DFT results

a-InGaZnO4 at a low density of 5.53 g/cm³, Ga atom (bonded to 5 O at 1.89 to 2.01 Å), defect-free quenched configuration #6; HSE06 on r2SCAN geometries (remark: such values missed their lab check; a learned potential made the glass); C_Q(⁷¹Ga): -8.0 MHz
amorphous Ga2O3, Ga atom (bonded to 4 O; 3.86 Å from the defect) at an O vacancy holding one H (charge +1; as H on metal; the missing O was bonded to 3 Ga; nearest metals Ga at 1.8 Å, Ga at 2.0 Å, Ga at 2.3 Å, Ga at 3.1 Å and Ga at 3.2 Å); LAK on r2SCAN geometries (remark: such values missed their lab check; a learned potential made the glass); C_Q(⁷¹Ga): 6.1 MHz